Computed values

formula  symmetry  system  functional  remark  conduction band minimum below the vacuum level [eV]
ordered MoS1.5Se0.5  #6  nanosheet, number of layers: 2  rev-vdW-DF2  doubtful  4.12